Relaxed structures from a DFT study of these cases:
- an O vacancy with 2 N in place of 2 O beside it near the interface of amorphous HfO2 on amorphous SiO2
- an O vacancy near the interface of amorphous HfO2 on amorphous SiO2

They can include metastable forms and reference structures, such as a clean host or a free molecule. Learned potentials proposed many of the starting structures, and made any amorphous part.

A periodic cell (Hf40N2O147Si35), relaxed in r2SCAN:
224
Lattice="11 0 0 0 11 0 0 0 24.3671" pbc="T T T"
O 7.127 3.824 0.09
Hf 8.009 7.529 0.099
Si 7.981 2.443 0.19
Hf 3.398 10.76 0.226
O 1.313 3.201 0.491
O 6.954 1.39 0.936
Hf 4.361 7.568 0.922
O 1.04 8.689 0.894
O 9.329 2.833 1.055
O 6.218 8.188 1.074
Hf 10.834 4.418 1.216
O 1.697 0.319 1.299
O 9.051 8.957 1.259
Hf 7.226 10.233 1.379
Hf 10.792 10.564 1.51
O 3.677 9.378 1.833
O 8.925 0.293 1.948
O 4.048 0.957 1.859
O 8.511 6.436 1.864
Hf 2.337 2.15 2.046
O 0.656 5.933 2.223
O 4.096 3.433 2.538
O 3.381 6.788 2.49
Hf 5.642 2.034 2.754
O 0.061 1.347 2.904
O 7.34 3.127 2.984
O 10.987 9.23 3.048
O 5.868 10.894 2.954
Hf 9.138 1.966 3.112
O 9.743 4.244 3.129
Hf 1.469 7.753 3.071
O 7.448 9.125 3.142
O 1.335 3.519 3.216
Hf 9.169 8.174 3.175
Hf 7.817 5.117 3.3
Hf 3.737 10.519 3.483
O 5.89 5.565 3.633
Hf 3.934 5.181 3.69
O 2.531 1.106 3.891
O 8.091 0.654 4.342
Hf 0.317 5.077 4.286
O 10.804 7.159 4.284
O 2.656 8.866 4.342
O 8.215 6.732 4.507
O 2.104 6.045 4.598
O 5.274 1.779 4.667
Hf 6.714 10.023 4.798
Hf 1.024 1.998 4.9
O 9.906 2.382 5.113
O 9.008 9.142 5.217
O 4.697 10.163 5.176
O 3.757 3.911 5.308
O 6.082 8.145 5.438
O 7.537 4.463 5.491
O 0.168 0.217 5.586
O 4.389 6.308 5.571
O 1.171 3.872 5.717
O 10.063 5.365 5.895
Hf 6.467 6.231 5.868
Hf 9.096 0.411 6.065
Hf 9.649 7.408 6.085
Hf 4.045 8.392 6.066
Hf 4.348 2.243 6.359
Hf 9.06 3.682 6.548
O 2.302 1.616 6.592
Hf 2.632 5.172 6.552
O 7.224 10.697 6.675
O 0.292 8.177 7.066
Hf 0.773 10.205 7.136
O 8.312 1.902 7.179
O 8.03 6.897 7.203
O 2.661 9.624 7.328
O 4.774 0.568 7.506
O 3.148 6.972 7.501
O 5.784 2.868 7.679
O 9.771 10.373 7.734
O 1.004 5.639 7.816
O 4.993 8.74 7.806
O 3.292 3.709 7.936
O 10.955 3.089 7.987
O 5.768 5.757 8.02
Hf 6.686 0.958 8.209
O 8.844 4.497 8.353
Hf 1.768 2.263 8.493
Hf 1.554 7.525 8.623
O 0.836 0.468 8.703
Hf 4.007 10.342 8.937
Hf 7.675 6.047 9.057
Hf 10.74 4.68 9.229
Hf 4.727 7.3 9.212
Hf 4.97 3.956 9.356
O 6.047 10.39 9.477
O 3.231 1.288 9.56
O 3.135 8.498 9.65
O 8.341 1.045 9.681
O 0.408 8.945 9.693
Hf 10.092 10.789 9.736
O 6.644 7.589 9.855
O 3.776 5.702 9.954
O 9.469 6.386 9.968
O 5.833 2.147 10.179
O 1.279 3.54 10.247
O 6.832 4.512 10.165
O 0.976 6.245 10.171
O 9.109 9.229 10.62
Hf 7.813 2.733 10.749
O 9.708 3.549 10.827
Hf 7.19 9.354 10.918
O 3.82 3.605 11.114
Hf 10.585 7.646 11.083
O 4.053 10.552 11.162
O 10.729 0.826 11.27
Hf 4.084 1.665 11.506
Hf 2.362 5.233 11.516
O 4.682 7.993 11.674
Hf 0.23 2.617 11.811
O 7.173 10.877 12.104
Si 3.941 9.397 12.262
O 1.22 7.056 12.354
O 2.238 1.677 12.502
O 7.691 2.334 12.62
N 7.247 8.054 12.604
O 0.899 4.359 12.793
O 2.486 9.367 12.898
N 9.918 7.636 13.048
O 5.291 1.418 13.063
Si 5.68 7.971 13.087
Si 6.862 1.023 13.186
O 3.297 5.66 13.156
O 5.021 9.431 13.5
Si 0.389 7.188 13.771
Si 8.429 7.802 13.805
O 0.312 2.4 13.943
Si 1.677 1.489 14.05
O 5.36 6.832 14.138
O 9.527 4.183 14.316
O 1.165 0.003 14.363
Si 0.186 4.255 14.418
Si 4.204 5.748 14.448
Si 1.913 9.58 14.411
O 7.431 0.558 14.632
O 8.053 6.415 14.614
O 4.863 4.302 14.708
O 0.423 5.878 14.67
O 0.922 8.382 14.736
O 8.442 9.07 14.857
O 2.838 1.941 15.056
Si 8.487 4.999 15.268
O 3.091 9.625 15.492
Si 8.26 10.511 15.559
O 7.216 4.054 15.727
O 3.542 6.254 15.849
O 0.714 3.841 15.928
Si 5.643 3.83 16.049
O 9.664 0.164 16.064
O 5.099 2.328 16.385
Si 3.519 1.959 16.542
O 9.299 5.346 16.614
Si 3.495 9.986 17.003
O 7.536 10.329 16.978
O 0.623 1.456 17.077
O 5.066 9.787 17.171
O 3.273 0.554 17.281
Si 1.06 3.021 17.257
O 5.085 4.714 17.306
Si 4.234 6.099 17.311
O 2.681 3.05 17.413
Si 10.243 0.707 17.472
O 5.373 7.198 17.641
O 2.654 9.035 17.998
Si 6.367 10.119 18.025
Si 9.079 5.7 18.148
O 9.331 1.838 18.238
O 3.095 6.394 18.431
O 7.787 6.598 18.369
O 0.313 3.51 18.626
O 10.377 6.507 18.647
O 10.48 10.542 18.591
Si 6.461 7.323 18.83
O 6.236 0.384 19.024
O 8.834 4.336 18.974
O 6.741 8.895 19.014
Si 2.732 7.849 19.093
Si 9.828 3.088 19.161
O 1.342 7.723 19.863
Si 10.82 7.242 20
Si 9.969 10.179 20.094
O 3.846 8.312 20.187
O 5.939 6.75 20.259
O 9.932 8.573 20.271
O 8.503 10.785 20.339
Si 7.056 0.492 20.411
O 7.216 2.06 20.737
O 9.734 2.747 20.76
O 10.648 6.172 21.218
Si 4.785 7.439 21.175
O 10.955 10.82 21.22
Si 8.351 2.79 21.621
O 6.233 10.805 21.616
O 3.851 6.283 21.805
O 7.849 4.288 21.967
O 5.461 8.407 22.297
O 1.064 1.771 22.583
Si 0.452 0.249 22.685
O 2.646 4.063 22.743
O 5.269 4.255 22.656
Si 10.704 6.524 22.798
Si 6.147 9.779 22.836
Si 3.909 5.105 22.919
O 1.087 7.41 22.916
O 8.46 2.009 23.058
Si 6.762 4.68 23.111
O 1.721 10.184 23.088
O 9.487 7.455 23.202
Si 2.071 2.718 23.433
O 6.865 6.213 23.514
O 7.524 9.477 23.651
O 10.697 5.251 23.82
Si 1.654 8.62 23.769
O 10.473 0.015 23.916
O 3.275 8.583 23.892
O 3.219 1.766 24.033
O 5.31 10.479 24.055
O 3.977 5.828 24.358

A periodic cell (Hf40N2O147Si35, charge -1, net moment 1 μB), relaxed in r2SCAN:
224
Lattice="11 0 0 0 11 0 0 0 24.3671" pbc="T T T"
O 7.021 3.696 0.072
Si 7.953 2.36 0.19
Hf 8.051 7.366 0.162
Hf 3.327 10.803 0.204
O 1.216 3.257 0.539
O 0.805 8.775 0.608
O 6.982 1.264 0.943
Hf 4.325 7.639 0.892
O 9.293 2.788 1.043
O 1.649 0.314 1.235
Hf 10.598 4.608 1.151
O 6.248 8.017 1.214
O 8.72 5.783 1.403
Hf 10.822 10.467 1.414
O 9.01 8.705 1.451
Hf 7.246 10.1 1.497
O 3.98 0.94 1.842
O 3.462 9.325 1.858
O 8.986 0.161 1.992
Hf 2.229 2.142 2.066
O 0.624 5.909 2.263
O 3.418 6.75 2.446
O 4.129 3.408 2.506
Hf 5.63 1.99 2.714
O 0.14 1.399 2.862
O 7.363 3.034 2.937
O 5.806 10.846 2.937
O 0.193 9.212 3.029
Hf 9.223 1.911 3.108
Hf 7.884 4.991 3.131
O 9.798 4.146 3.193
Hf 1.608 7.684 3.208
O 7.519 9.214 3.33
O 1.47 3.499 3.36
O 5.961 5.546 3.515
Hf 9.329 8.375 3.499
Hf 3.702 10.494 3.494
Hf 3.998 5.134 3.648
O 2.529 1.06 3.901
O 8.294 6.71 4.218
Hf 0.365 5.05 4.307
O 8.167 0.653 4.382
O 10.933 7.164 4.418
O 2.753 8.809 4.434
O 2.193 6.026 4.557
O 5.375 1.763 4.659
Hf 6.647 10.199 4.865
Hf 1.107 2.042 4.976
O 9.983 2.377 5.138
O 4.651 10.266 5.222
O 3.86 3.923 5.284
O 7.596 4.467 5.371
O 6.13 8.27 5.404
O 9.225 9.157 5.385
O 4.521 6.332 5.529
O 0.254 0.237 5.638
Hf 6.58 6.322 5.565
O 1.264 3.924 5.774
O 10.113 5.334 5.929
Hf 9.181 0.378 6.12
Hf 4.134 8.444 6.137
Hf 9.855 7.328 6.316
Hf 4.457 2.288 6.377
Hf 9.037 3.672 6.516
Hf 2.754 5.224 6.546
O 2.397 1.673 6.607
O 7.282 10.711 6.726
O 7.972 6.862 7.016
O 0.52 8.269 7.067
O 8.37 1.896 7.182
Hf 0.897 10.28 7.212
O 2.809 9.806 7.312
O 3.174 7.074 7.414
O 4.878 0.637 7.532
O 5.896 2.962 7.653
O 1.185 5.613 7.829
O 9.859 10.405 7.806
O 3.407 3.772 7.92
O 5.08 8.807 7.882
O 10.99 3.122 7.971
O 5.744 5.82 8.214
Hf 6.757 1.026 8.264
O 8.835 4.452 8.355
Hf 1.816 2.352 8.487
Hf 1.631 7.524 8.663
O 0.906 0.543 8.784
Hf 7.742 6.119 8.941
Hf 4.051 10.43 8.972
Hf 10.767 4.766 9.15
Hf 5.053 4.108 9.324
Hf 4.856 7.453 9.355
O 3.327 1.4 9.508
O 3.127 8.592 9.607
O 6.095 10.503 9.565
O 8.422 1.125 9.693
O 0.408 8.942 9.728
O 6.89 7.698 9.788
Hf 10.109 10.788 9.81
O 3.735 5.888 9.983
O 5.918 2.262 10.124
O 1.37 3.612 10.201
O 6.905 4.636 10.189
O 0.964 6.271 10.179
O 9.395 6.319 10.188
Hf 7.928 2.899 10.646
O 9.1 9.246 10.74
O 9.828 3.636 10.808
Hf 7.103 9.375 11.033
O 3.9 3.758 11.117
Hf 10.57 7.635 11.058
O 3.978 10.717 11.22
O 10.78 0.869 11.302
O 5.044 8.421 11.28
Hf 4.167 1.796 11.423
Hf 2.488 5.349 11.556
Hf 0.336 2.671 11.732
Si 4.18 9.449 12.194
O 7.253 10.977 12.175
O 2.308 1.747 12.396
O 1.212 6.994 12.37
O 7.766 2.516 12.516
N 7.235 8.167 12.847
O 1.076 4.311 12.866
O 2.783 9.053 12.883
O 5.355 1.637 12.992
Si 6.917 1.246 13.099
O 3.583 5.998 13.091
N 9.914 7.44 13.105
Si 8.361 7.16 13.421
O 5.16 9.765 13.474
Si 0.428 7.066 13.795
Si 1.738 1.427 13.898
O 0.357 2.309 13.885
Si 6.202 8.686 14.089
O 1.366 10.884 14.12
O 9.598 4.015 14.318
O 7.868 5.957 14.34
Si 2.061 9.438 14.28
Si 0.264 4.134 14.413
Si 4.383 6.104 14.471
O 7.41 0.966 14.622
O 5.381 7.388 14.597
O 0.95 8.344 14.643
O 5.144 4.673 14.677
O 0.456 5.774 14.714
O 2.812 1.94 14.967
Si 8.493 4.735 15.242
O 7.163 9.397 15.23
O 3.139 9.491 15.468
Si 7.748 10.856 15.722
O 7.263 3.85 15.847
O 3.496 6.279 15.846
O 0.663 3.72 15.953
Si 5.64 3.908 16.017
O 5.005 2.426 16.239
O 9.325 10.934 16.163
Si 3.473 1.946 16.444
O 9.248 5.418 16.486
O 0.451 1.299 16.992
Si 3.427 9.932 16.978
O 7.038 0.21 17.128
O 3.257 0.518 17.141
Si 0.98 2.84 17.241
O 5.043 4.732 17.302
Si 4.186 6.12 17.307
O 4.967 9.71 17.3
O 2.594 2.914 17.405
Si 10.057 0.602 17.459
O 5.312 7.229 17.633
Si 9.04 5.695 18.048
O 2.534 9.046 17.982
Si 6.212 10.261 18.115
O 9.214 1.794 18.206
O 7.685 6.479 18.282
O 3.053 6.412 18.436
O 0.279 3.333 18.628
O 10.284 6.574 18.559
O 7.02 8.947 18.608
O 10.303 10.489 18.614
Si 6.493 7.421 18.705
O 8.854 4.316 18.852
Si 9.759 3.025 19.124
Si 2.663 7.865 19.086
O 5.868 0.137 19.424
O 1.255 7.731 19.812
Si 10.732 7.257 19.943
Si 9.824 10.172 20.135
O 6.009 7.041 20.207
O 3.766 8.354 20.186
O 9.848 8.568 20.307
O 8.329 10.716 20.402
Si 6.905 0.441 20.622
O 7.111 2.029 20.748
O 9.619 2.728 20.719
O 10.553 6.16 21.126
Si 4.773 7.512 21.146
O 10.813 10.906 21.192
Si 8.264 2.765 21.617
O 3.908 6.265 21.696
O 7.759 4.256 21.97
O 6.229 10.906 21.978
O 5.406 8.435 22.333
Si 0.377 0.343 22.641
O 0.952 1.878 22.575
O 5.182 4.23 22.681
Si 10.687 6.573 22.692
O 1.042 7.516 22.677
O 2.57 4.125 22.758
Si 3.855 5.144 22.881
O 1.682 10.297 22.938
O 8.426 1.973 23.036
Si 6.135 9.711 23.031
Si 6.681 4.627 23.139
O 9.438 7.442 23.161
Si 1.962 2.797 23.475
O 6.806 6.161 23.53
Si 1.573 8.718 23.58
O 10.798 5.31 23.697
O 3.177 8.665 23.844
O 7.526 9.363 23.779
O 10.416 0.059 23.877
O 3.123 1.791 23.992
O 3.916 5.946 24.273
O 5.283 10.261 24.313

A periodic cell (Hf40N2O147Si35, charge +4, net moment 2 μB), relaxed in r2SCAN:
224
Lattice="11 0 0 0 11 0 0 0 24.3671" pbc="T T T"
Hf 7.958 7.405 0.037
Si 8.002 2.391 0.108
O 7.036 3.712 0.111
Hf 3.203 10.764 0.21
O 0.689 8.651 0.406
O 1.136 3.326 0.618
O 7.053 1.254 0.87
Hf 4.275 7.621 0.883
O 9.316 2.824 1.015
Hf 10.548 4.712 1.045
O 6.185 8.097 1.214
Hf 10.741 10.261 1.183
O 1.494 0.276 1.291
O 8.684 5.825 1.326
O 8.994 8.712 1.359
Hf 7.259 10.122 1.45
O 3.909 0.876 1.86
O 3.307 9.259 1.901
O 9.081 0.168 1.984
Hf 2.186 2.119 2.058
O 0.589 5.931 2.301
O 4.128 3.366 2.451
O 3.421 6.722 2.51
Hf 5.637 1.969 2.595
O 7.375 2.993 2.924
O 0.205 9.122 2.919
O 5.822 10.842 2.886
O 0.244 1.71 3.017
Hf 7.838 4.967 2.989
Hf 9.259 1.927 3.052
O 9.775 4.19 3.185
Hf 1.687 7.713 3.248
O 7.584 9.241 3.305
Hf 9.343 8.326 3.391
O 5.899 5.474 3.537
Hf 3.703 10.486 3.49
O 1.744 3.654 3.574
Hf 3.884 5.025 3.623
O 2.539 1.039 3.938
O 8.274 6.67 4.103
Hf 0.323 5.101 4.262
O 8.229 0.657 4.38
O 10.918 7.185 4.47
O 2.742 8.828 4.537
O 5.367 1.765 4.564
O 2.176 6.052 4.669
Hf 6.688 10.217 4.813
Hf 1.093 1.978 4.982
O 10.005 2.395 5.205
O 4.695 10.27 5.208
O 9.298 9.088 5.346
O 3.892 3.995 5.4
O 7.578 4.465 5.386
Hf 6.578 6.33 5.413
O 6.187 8.296 5.418
O 4.528 6.4 5.649
O 0.3 0.188 5.663
O 1.274 3.951 5.818
O 10.188 5.337 6.007
Hf 9.223 0.403 6.108
Hf 4.187 8.476 6.168
Hf 4.479 2.238 6.264
Hf 9.898 7.385 6.273
Hf 9.011 3.702 6.483
O 2.458 1.721 6.617
Hf 2.835 5.33 6.64
O 7.339 10.698 6.701
O 8.029 6.746 6.987
O 8.412 1.9 7.191
Hf 0.908 10.137 7.206
O 0.46 8.116 7.317
O 2.86 9.844 7.309
O 4.927 0.634 7.52
O 5.939 2.924 7.574
O 3.19 7.136 7.569
O 9.894 10.379 7.806
O 0.123 3.135 7.989
O 3.405 3.801 8.007
O 5.125 8.809 7.96
O 1.219 5.626 8.092
Hf 6.81 1.018 8.203
O 5.633 5.766 8.34
O 8.861 4.315 8.442
Hf 1.9 2.311 8.509
O 0.996 0.464 8.737
Hf 7.669 5.988 8.854
Hf 4.043 10.449 8.938
Hf 1.74 7.428 9.031
Hf 5.144 3.912 9.228
Hf 10.827 4.688 9.268
Hf 4.808 7.429 9.37
O 3.41 1.375 9.572
O 9.541 6.491 9.574
O 6.13 10.518 9.608
O 8.493 1.096 9.661
O 3.175 8.724 9.697
O 6.912 7.613 9.807
Hf 10.187 10.836 9.774
O 0.436 8.934 9.877
O 3.364 6.157 10.041
O 6.036 2.192 10.069
O 6.936 4.578 10.186
O 1.409 3.585 10.314
Hf 8.051 2.893 10.54
O 0.88 6.326 10.684
O 9.013 9.344 10.674
Hf 7.026 9.296 10.842
O 9.881 3.738 10.927
Hf 10.303 7.705 10.942
O 4.017 3.753 11.011
O 10.858 0.951 11.243
O 5.104 8.363 11.364
O 4.034 10.672 11.425
Hf 4.198 1.736 11.472
Hf 2.602 5.132 11.585
Hf 0.355 2.69 11.893
Si 4.136 9.317 12.314
O 8.017 2.284 12.379
O 2.407 1.854 12.452
O 7.184 10.708 12.635
O 10.02 7.486 12.866
N 7.36 8.141 12.929
O 2.714 8.804 12.924
O 5.499 1.695 12.957
O 1.105 4.426 12.994
O 3.698 5.893 13.066
Si 7.029 1.325 13.185
O 5.104 9.558 13.645
O 7.813 5.29 13.735
Si 6.701 9.548 13.747
Si 1.859 1.407 13.963
O 0.5 2.308 13.964
O 1.457 10.854 13.971
Si 7.468 6.841 14.076
Si 1.919 9.336 14.284
Si 4.533 5.839 14.442
Si 10.517 7.279 14.393
Si 0.351 4.238 14.527
O 5.899 6.809 14.496
O 9.733 3.782 14.605
O 7.494 1.26 14.722
O 5.042 4.311 14.698
O 0.186 5.892 14.735
O 0.593 8.47 14.657
O 2.961 1.832 15.03
Si 8.395 4.495 15.031
O 7.475 9.742 15.12
N 8.853 7.179 15.205
O 2.994 9.376 15.465
Si 7.966 0.156 15.809
O 3.694 6.298 15.755
O 7.276 3.77 15.912
O 0.981 3.93 15.988
O 8.842 5.891 16.047
O 9.541 0.221 16.1
Si 5.64 3.741 16.105
O 5.112 2.246 16.414
Si 3.546 1.83 16.552
Si 3.49 9.855 16.922
O 0.618 1.487 16.982
O 5.095 9.81 17.042
O 7.235 0.266 17.215
O 3.205 0.412 17.198
Si 1.176 2.998 17.295
O 5.117 4.715 17.291
Si 4.247 6.096 17.281
Si 10.261 0.751 17.465
O 2.779 2.919 17.469
O 5.295 7.263 17.652
Si 8.977 5.918 17.807
O 2.706 8.938 17.962
Si 6.255 10.292 18.044
O 9.069 4.374 18.129
O 9.38 1.869 18.245
O 10.215 6.788 18.292
O 3.07 6.31 18.371
O 7.611 6.438 18.352
O 10.432 10.544 18.521
O 0.427 3.494 18.649
O 7.014 8.957 18.564
Si 6.456 7.458 18.746
Si 9.851 3.23 18.976
Si 2.693 7.759 19.053
O 5.851 0.141 19.355
O 1.231 7.658 19.655
Si 10.685 7.326 19.773
Si 9.856 10.256 20.019
O 6.008 7.081 20.249
O 3.704 8.252 20.226
O 9.867 8.652 20.195
O 8.356 10.797 20.251
Si 6.917 0.479 20.532
O 9.487 3.184 20.552
O 7.115 2.071 20.668
O 10.423 6.204 20.928
O 10.827 0.004 21.087
Si 4.751 7.486 21.191
Si 8.194 2.927 21.511
O 3.941 6.215 21.762
O 7.565 4.348 21.948
O 6.277 10.922 21.901
O 5.35 8.459 22.359
Si 10.602 6.593 22.508
O 0.964 7.543 22.456
Si 0.337 0.37 22.564
O 0.878 1.912 22.619
O 2.471 4.133 22.8
O 8.479 2.133 22.931
O 5.064 4.141 22.855
Si 3.774 5.116 22.948
O 1.646 10.316 22.903
O 9.324 7.411 23.026
Si 6.058 9.78 22.985
Si 6.563 4.62 23.195
Si 1.533 8.679 23.42
Si 1.858 2.833 23.535
O 10.765 5.371 23.584
O 6.634 6.16 23.615
O 10.321 0.017 23.743
O 3.107 8.645 23.832
O 7.441 9.412 23.773
O 2.966 1.821 24.169
O 5.161 10.358 24.227
O 3.784 5.937 24.338

A periodic cell (Hf40N2O147Si35, charge +2), relaxed in r2SCAN:
224
Lattice="11 0 0 0 11 0 0 0 24.3671" pbc="T T T"
Si 8.031 2.385 0.115
O 7.063 3.704 0.103
Hf 7.97 7.391 0.067
Hf 3.215 10.767 0.235
O 0.698 8.65 0.404
O 1.149 3.32 0.588
O 7.079 1.242 0.856
Hf 4.281 7.62 0.903
O 9.342 2.813 1.019
Hf 10.58 4.713 1.077
O 6.198 8.081 1.216
Hf 10.76 10.261 1.199
O 1.499 0.28 1.295
O 8.692 5.82 1.338
O 9.005 8.708 1.365
Hf 7.284 10.122 1.468
O 3.923 0.874 1.865
O 3.33 9.267 1.897
O 9.105 0.169 1.99
Hf 2.208 2.153 2.074
O 0.599 5.957 2.29
O 4.192 3.35 2.441
O 3.434 6.718 2.511
Hf 5.667 1.951 2.625
O 7.402 2.982 2.921
O 0.212 9.113 2.919
O 5.833 10.824 2.883
O 0.274 1.734 3.035
Hf 7.851 4.961 3.019
Hf 9.294 1.934 3.074
O 9.804 4.194 3.18
Hf 1.678 7.681 3.249
O 7.598 9.237 3.312
O 1.8 3.696 3.422
Hf 9.355 8.313 3.406
O 5.908 5.458 3.523
Hf 3.693 10.491 3.51
Hf 3.864 4.991 3.629
O 2.582 1.084 3.964
O 8.276 6.67 4.114
Hf 0.37 5.066 4.312
O 8.24 0.651 4.374
O 10.922 7.165 4.475
O 2.727 8.833 4.525
O 5.408 1.728 4.59
O 2.181 6.055 4.646
Hf 6.69 10.204 4.828
Hf 1.142 2.078 5.011
O 10 2.412 5.206
O 4.695 10.246 5.207
O 9.313 9.085 5.339
O 3.897 3.942 5.384
O 7.575 4.45 5.368
Hf 6.552 6.313 5.415
O 6.176 8.277 5.402
O 4.521 6.357 5.625
O 0.316 0.25 5.667
O 1.249 3.954 5.852
O 10.142 5.349 6.002
Hf 9.239 0.425 6.104
Hf 4.16 8.429 6.166
Hf 4.482 2.202 6.283
Hf 9.876 7.367 6.279
Hf 9 3.704 6.489
Hf 2.748 5.228 6.63
O 2.46 1.705 6.652
O 7.351 10.68 6.703
O 8.002 6.742 6.994
O 8.39 1.895 7.186
Hf 0.929 10.13 7.162
O 0.441 8.107 7.309
O 2.873 9.818 7.274
O 4.931 0.593 7.532
O 3.12 7.088 7.507
O 5.928 2.892 7.583
O 9.909 10.389 7.781
O 5.111 8.756 7.946
O 3.391 3.771 8.018
O 1.175 5.575 8.112
Hf 6.809 0.973 8.233
O 0.06 3.021 8.184
O 5.627 5.748 8.343
O 8.841 4.301 8.447
Hf 1.877 2.282 8.544
O 1.051 0.389 8.727
Hf 7.66 5.973 8.862
Hf 1.713 7.395 8.998
Hf 4.041 10.419 8.955
Hf 5.135 3.897 9.23
Hf 10.812 4.652 9.322
Hf 4.799 7.411 9.387
O 3.416 1.358 9.573
O 9.528 6.472 9.585
O 3.146 8.689 9.648
O 6.109 10.472 9.646
O 8.484 1.082 9.661
Hf 10.2 10.821 9.745
O 6.903 7.577 9.834
O 0.435 8.912 9.869
O 3.361 6.118 10.023
O 6.03 2.173 10.075
O 6.924 4.56 10.189
O 1.409 3.61 10.399
Hf 8.046 2.882 10.542
O 9.025 9.341 10.637
O 0.884 6.311 10.678
Hf 10.296 7.7 10.94
Hf 7.047 9.224 10.924
O 4.023 3.742 11.005
O 9.843 3.757 10.989
O 10.881 0.995 11.152
O 5.042 8.348 11.325
O 3.953 10.655 11.428
Hf 4.186 1.72 11.47
Hf 2.585 5.116 11.562
Hf 0.305 2.683 11.971
Si 4.125 9.296 12.31
O 2.401 1.924 12.441
O 7.982 2.316 12.396
O 7.172 10.758 12.637
O 10.225 7.397 12.85
N 7.419 8.221 12.893
O 2.729 8.708 12.937
O 5.465 1.713 12.974
O 3.69 5.877 13.049
O 1.066 4.446 13.115
Si 6.997 1.34 13.193
O 5.097 9.591 13.611
O 7.819 5.369 13.662
Si 6.716 9.524 13.703
Si 1.857 1.41 13.931
O 0.388 2.058 13.892
Si 7.428 6.94 13.963
O 1.709 10.827 13.97
Si 1.982 9.286 14.295
Si 4.542 5.844 14.415
Si 10.513 7.389 14.423
O 5.899 6.783 14.532
O 9.774 3.932 14.586
Si 0.345 4.489 14.607
O 7.469 1.31 14.737
O 5.021 4.302 14.668
O 0.552 8.612 14.688
O 0.254 6.077 14.945
O 2.912 1.976 14.994
Si 8.38 4.591 14.966
N 8.821 7.259 15.148
O 7.362 9.791 15.144
O 3.03 9.206 15.505
O 3.675 6.277 15.734
Si 7.902 0.177 15.806
O 7.282 3.825 15.849
O 0.97 3.917 15.973
O 8.814 5.958 16.018
O 9.484 0.214 16.107
Si 5.646 3.761 16.063
O 5.103 2.269 16.392
Si 3.531 1.862 16.487
Si 3.48 9.839 16.913
O 3.17 0.408 17.04
O 0.582 1.483 16.974
O 5.074 9.823 17.104
O 7.203 0.309 17.236
Si 4.254 6.11 17.246
Si 1.16 2.983 17.278
O 5.128 4.729 17.265
Si 10.219 0.755 17.451
O 2.759 2.894 17.474
O 5.301 7.278 17.624
Si 8.969 5.943 17.764
O 2.683 9.007 18.02
O 9.069 4.395 18.089
Si 6.253 10.312 18.067
O 9.352 1.883 18.239
O 3.08 6.345 18.343
O 10.207 6.794 18.288
O 7.614 6.45 18.352
O 10.41 10.559 18.52
O 0.413 3.498 18.629
O 7.02 8.971 18.566
Si 6.454 7.472 18.726
Si 9.833 3.249 18.949
Si 2.69 7.777 19.053
O 5.853 0.139 19.394
O 1.229 7.633 19.652
Si 10.679 7.317 19.773
Si 9.86 10.258 20.022
O 5.998 7.086 20.224
O 3.693 8.249 20.241
O 9.873 8.654 20.189
O 8.362 10.796 20.271
O 9.481 3.211 20.529
Si 6.927 0.482 20.559
O 7.126 2.074 20.678
O 10.418 6.206 20.937
O 10.839 10.997 21.086
Si 4.757 7.487 21.189
Si 8.208 2.938 21.513
O 3.962 6.206 21.759
O 7.57 4.355 21.943
O 6.297 10.934 21.933
O 5.371 8.465 22.34
Si 10.601 6.596 22.523
O 0.965 7.546 22.456
Si 0.352 0.359 22.567
O 0.896 1.901 22.601
O 2.491 4.122 22.783
O 8.51 2.146 22.926
O 5.079 4.137 22.861
O 1.658 10.307 22.895
Si 3.787 5.112 22.951
O 9.321 7.415 23.031
Si 6.072 9.774 23.001
Si 6.578 4.619 23.203
Si 1.546 8.676 23.424
Si 1.875 2.82 23.525
O 10.77 5.378 23.597
O 6.644 6.158 23.616
O 10.334 0.01 23.743
O 3.119 8.633 23.832
O 7.454 9.403 23.783
O 2.989 1.808 24.141
O 5.167 10.345 24.232
O 3.789 5.936 24.335
